We ran DD-PBE0 on HSE06 geometries on a cobalt atom occupying a silicon lattice site (Co_Si) in 3C-SiC (3C polytype, charge state -1, S = 2, approximately D_2d symmetry) and found that its sum of C atomic spin populations is 1.04 electrons, its sum of Co atomic spin populations is 2.69 electrons and its sum of Si atomic spin populations is 0.26 electrons. When C on O's site next to Ti on Hf's site in HfO2 (space group Pca21) (charge -1, spin 1/2, on the O site with 3 Hf at a mean 2.10 Å, about C1 symmetry) is calculated with PBEsol on HSE06 geometries (remark: this charge is never the stable one; the electron may be partly the host's own), the sum of C atomic spin populations is 0.60 electrons, the sum of Hf atomic spin populations is 0.04 electrons, the sum of O atomic spin populations is 0.24 electrons and the sum of Ti atomic spin populations is 0.13 electrons.